Simulation summary

When ordered Ga0.2In0.8As0.2P0.2Sb0.6 [Pm] is calculated with HSE12 (remark: doubtful: it includes the strain energy of another functional's geometry), the GaIn4As2Sb3–GaIn4P2Sb3 mixing energy (R3m endmembers as reference) is 0.307 meV atom⁻¹. When ordered Ga0.2In0.8As0.3P0.1Sb0.6 [Pm] is calculated with DFT-PBEsol, the GaIn4As2Sb3–GaIn4P2Sb3 mixing energy (R3m endmembers as reference) is 0.239 meV atom⁻¹.